ordered Sr2Zn0.5Cd0.5Pb2OS6 in P-4, No. 81 was studied in TM, where its average electron effective mass equals 0.21 mₑ.

Within r²SCAN+SOC, Sr2Cu2O5 in Pbam, No. 55 (-1.2% uniaxial strain along [100]) is found to have an average DOS within approximately ±0.4 eV of the Fermi level of 0.473 states/eV per atom.